crystal	symmetry	method	result
BiCoVO5	P-1	r2SCAN+U shifted to the HSE06 gap	long-wavelength index of refraction 2.21; ε∞ 4.90; refractive index at a wavelength of 589 nm 2.31; birefringence in the long-wavelength limit 0.053; birefringence Δn at 589 nm 0.063; Abbe number 17
TlPbLaBr6	P-31c	r2SCAN+rVV10 shifted to the HSE06 gap	long-wavelength index of refraction 1.96; ε∞ 3.83; refractive index at a wavelength of 589 nm 2.02; birefringence in the long-wavelength limit 0.044; birefringence Δn at 589 nm 0.049; Abbe number 21
Li7OF5	Cmcm	r2SCAN shifted to the HSE06 gap	long-wavelength index of refraction 1.44; ε∞ 2.08; refractive index at a wavelength of 589 nm 1.45; birefringence in the long-wavelength limit 0.025; birefringence Δn at 589 nm 0.026; Abbe number 85
Bi6MgO7(PO4)2	C2	r2SCAN shifted to the HSE06 gap	long-wavelength index of refraction 2.09; ε∞ 4.36; refractive index at a wavelength of 589 nm 2.14; birefringence in the long-wavelength limit 0.047; birefringence Δn at 589 nm 0.051; Abbe number 27
GaGeBr5	Cc	r2SCAN+rVV10 shifted to the HSE06 gap	long-wavelength index of refraction 2.03; ε∞ 4.11; refractive index at a wavelength of 589 nm 2.12; birefringence in the long-wavelength limit 0.066; birefringence Δn at 589 nm 0.102; Abbe number 13
C10H12Cl2N2	P21/c	r2SCAN+rVV10 shifted to the HSE06 gap	long-wavelength index of refraction 1.84; ε∞ 3.39; refractive index at a wavelength of 589 nm 1.91; birefringence in the long-wavelength limit 0.120; birefringence Δn at 589 nm 0.147; Abbe number 15
olivine-type NaErGeO4	-	r2SCAN shifted to the HSE06 gap	long-wavelength index of refraction 1.72; ε∞ 2.96; refractive index at a wavelength of 589 nm 1.74; birefringence in the long-wavelength limit 0.027; birefringence Δn at 589 nm 0.028; Abbe number 51
Tl3YI6	C2	r2SCAN shifted to the HSE06 gap + spin-orbit coupling	long-wavelength index of refraction 2.24; ε∞ 5.01; refractive index at a wavelength of 589 nm 2.40; birefringence in the long-wavelength limit 0.110; birefringence Δn at 589 nm 0.149; Abbe number 9.3
SrCaPb2Cl8	P2/m	r2SCAN+rVV10 shifted to the HSE06 gap	long-wavelength index of refraction 1.84; ε∞ 3.38; refractive index at a wavelength of 589 nm 1.88; birefringence in the long-wavelength limit 0.052; birefringence Δn at 589 nm 0.057; Abbe number 27
Y4Ga2O9	Pbcn	r2SCAN shifted to the HSE06 gap	long-wavelength index of refraction 1.87; ε∞ 3.49; refractive index at a wavelength of 589 nm 1.90; birefringence in the long-wavelength limit 0.037; birefringence Δn at 589 nm 0.039; Abbe number 45
Sr2InIrO6	C2/m	r2SCAN shifted to the HSE06 gap	long-wavelength index of refraction 2.48; ε∞ 6.13; refractive index at a wavelength of 589 nm 2.15; birefringence in the long-wavelength limit 0.188; birefringence Δn at 589 nm 0.619; photon energy hν at the 1 per micron onset of direct absorption 1.42 eV
ordered Ta1.5Nb0.5S3	P6322	r2SCAN shifted to the HSE06 gap	long-wavelength index of refraction 3.95; ε∞ 15.6; refractive index at a wavelength of 589 nm 3.86; birefringence in the long-wavelength limit 0.001; birefringence Δn at 589 nm 0.068; photon energy hν at the 1 per micron onset of direct absorption 0.80 eV